Task: estimate the PBEsol on HSE06 geometries result for C on Si's site next to Ti on Si's site in 4H-SiC (P63mc) (4H polytype, charge -1, spin 1/2, on the quasi-cubic site of Si and the quasi-cubic site of Si, about C1 symmetry, nucleus: Si with 4 C at 1.83 to 1.90 Å, 3.03 Å from the atom with the most spin).
Answer: spin density integrated over the atom's Voronoi cell 0.015 electrons

Task: estimate the PBEsol on HSE06 geometries result for a Hg dopant on a Si site in zinc-blende SiGe (an ordered alloy, charge +1, spin 3/2, about Td symmetry, nucleus: Si with 4 Ge at 2.40 Å, 6.8 Å from the atom with the most spin, mean of 12 alike, the lower in isotropic coupling's size of 2 such) (remark: the ground state is unsure; probably depends on the cell's size; sensitive to the k-mesh).
Answer: spin density integrated over the atom's Voronoi cell 0.005 electrons

Q: What does PBEsol on HSE06 geometries give for a Ca–Cu defect pair (Ca_Al–Cu_i) in alpha-aluminium oxide (R-3c, rhombohedral) (charge -1, spin 1/2, about C3 symmetry, nucleus: Cu with 6 O at 2.10 to 2.24 Å and 1 Al at 2.14 Å, part of the defect, 2.14 Å from the atom with the most spin) (remark: this charge is never the stable one)?
A: The spin density integrated over the atom's Voronoi cell is 0.193 electrons.

Task: estimate the PBEsol on HSE06 geometries result for a Mn dopant on a Hf site in zircon-type hafnium(IV) silicate (charge +2, spin 5/2, about Cs symmetry, nucleus: Mn with 6 O at 1.85 to 2.07 Å, part of the defect and with the most spin).
Answer: spin density integrated over the atom's Voronoi cell 2.747 electrons

Q: What does HSE06 give for an Y–O defect pair (Y_La–O_i) in hexagonal lanthanum(III) oxide (P-3m1, trigonal) (charge -1, spin 1/2, about Cs symmetry, nucleus: La with 7 O at 2.28 to 2.77 Å, 4.65 Å from the atom with the most spin) (remark: this charge is never the stable one)?
A: The spin density integrated over the atom's Voronoi cell is 0.001 electrons, the PAW-sphere p spin population of the atom is 0.001 electrons and the d-orbital spin population in the atom's PAW sphere is 0.001 electrons.

Q: What does PBEsol on HSE06 geometries give for a Mg–H defect pair (Mg_Hf–H_i) in ferroelectric orthorhombic hafnium dioxide (charge 0, spin 1/2, about C1 symmetry, nucleus: Hf with 7 O at 2.02 to 2.24 Å, 2.24 Å from the atom with the most spin) (remark: this charge is never the stable one; the electron may be partly the host's own)?
A: The spin density integrated over the atom's Voronoi cell is -0.008 electrons.

Task: estimate the PBEsol on HSE06 geometries result for a Ga–Ga defect pair (Ga_Hf–Ga_Hf) in HfZrO4 (hafnium zirconate) (Pc, monoclinic) (polar orthorhombic phase, Hf and Zr in alternate (001) planes, charge -1, spin 1/2, about C1 symmetry, nucleus: Hf with 7 O at 2.04 to 2.31 Å, 3.6 Å from the atom with the most spin) (remark: this charge is never the stable one).
Answer: spin density integrated over the atom's Voronoi cell 0.001 electrons

Q: What does r2SCAN on HSE06 geometries give for a Sc–H defect pair (Sc_Zr–H_i) in monoclinic zirconium oxide (charge -1, spin 1/2, about C1 symmetry, nucleus: Zr with 7 O at 2.04 to 2.29 Å, 3.39 Å from the atom with the most spin) (remark: this charge is never the stable one)?
A: The spin density integrated over the atom's Voronoi cell is 0.053 electrons.

Task: estimate the DD-PBE0 on HSE06 geometries result for C on N's site next to N on O's site in Si2N2O (Cmc21) (charge -1, spin 1/2, about C1 symmetry, nucleus: Si with 4 N at 1.62 to 1.77 Å, 4.38 Å from the atom with the most spin).
Answer: spin density integrated over the atom's Voronoi cell 0.008 electrons

Task: estimate the HSE06 result for an Al–Sn defect pair (Al_Si–Sn_Si) in alpha-quartz silicon(IV) oxide (P3221, trigonal) (charge +1, spin 1, about C1 symmetry, nucleus: Si with 4 O at 1.59 to 1.68 Å, 4.39 Å from the atom with the most spin) (remark: HSE06, which gave the structure, may spread the hole too far).
Answer: spin density integrated over the atom's Voronoi cell -0.015 electrons, s-orbital spin population in the atom's PAW sphere -0.003 electrons, PAW-sphere p spin population of the atom -0.010 electrons and d-orbital spin population in the atom's PAW sphere -0.005 electrons

Q: What does PBEsol on HSE06 geometries give for Au on Ge's site in diamond-cubic Ge (Fd-3m) (at the measured lattice, charge -2, spin 1/2, about Cs symmetry, nucleus: Ge with 3 Ge at 2.43 to 2.46 Å and 1 Au at 2.45 Å, with the most spin) (remark: not a gapped ground state in this method; sensitive to the k-mesh)?
A: The spin density integrated over the atom's Voronoi cell is 0.110 electrons.

Q: What does PBEsol on HSE06 geometries give for Fe on Ga's site next to In on Ga's site in β-Ga2O3 (C2/m) (charge +1, spin 2, on the Ga site with 6 O at a mean 2.00 Å and the Ga site with 6 O at a mean 2.00 Å, about C1 symmetry, nucleus: Fe with 6 O at 1.82 to 2.10 Å, part of the defect and with the most spin) (remark: the ground state is unsure)?
A: The spin density integrated over the atom's Voronoi cell is 3.201 electrons.

Task: estimate the DD-PBE0 on HSE06 geometries result for Ge on P's site in zinc-blende GaP (F-43m) (charge 0, spin 1/2, about C1 symmetry, nucleus: Ga with 3 P at 2.34 to 2.36 Å and 1 Ge at 2.52 Å, 2.52 Å from the atom with the most spin) (remark: sensitive to the k-mesh).
Answer: spin density integrated over the atom's Voronoi cell 0.111 electrons

Q: What does r2SCAN on HSE06 geometries give for an As–N defect pair (As_C–N_C) in diamond (carbon) (charge +1, spin 1/2, about Cs symmetry, nucleus: C with 4 C at 1.48 to 1.55 Å, 1.48 Å from the atom with the most spin, mean of 2 alike)?
A: The spin density integrated over the atom's Voronoi cell is -0.005 electrons.

Q: What does PBEsol on HSE06 geometries give for a B–H defect pair (B_Ga–H_i) in cubic gallium monoarsenide (charge 0, spin 1/2, about C3v symmetry, nucleus: Ga with 4 As at 2.45 Å, 6.59 Å from the atom with the most spin, mean of 3 alike)?
A: The spin density integrated over the atom's Voronoi cell is 0.007 electrons.

Task: estimate the DD-PBE0 on HSE06 geometries result for Ca on Al's site next to S on N's site in wurtzite AlN (P63mc) (charge +1, spin 1/2, about Cs symmetry, nucleus: Al with 4 N at 1.86 to 1.90 Å, 1.9 Å from the atom with the most spin, mean of 2 alike).
Answer: spin density integrated over the atom's Voronoi cell -0.005 electrons

Task: estimate the r2SCAN on HSE06 geometries result for Ga on Si's site next to interstitial Mn in diamond cubic Si (Fd-3m) (charge +1, spin 5/2, about C3v symmetry, nucleus: Si with 3 Si at 2.35 to 2.40 Å, 1 Ga at 2.49 Å and 1 Mn at 2.71 Å, 2.71 Å from the atom with the most spin, mean of 3 alike).
Answer: spin density integrated over the atom's Voronoi cell 0.069 electrons

Task: estimate the r2SCAN on HSE06 geometries result for a Sc dopant on a Sn site in tetragonal rutile tin(IV) oxide (charge +1, spin 1, about C2v symmetry, nucleus: Sn with 6 O at 2.01 to 2.18 Å, 2.18 Å from the atom with the most spin, mean of 2 alike).
Answer: spin density integrated over the atom's Voronoi cell -0.007 electrons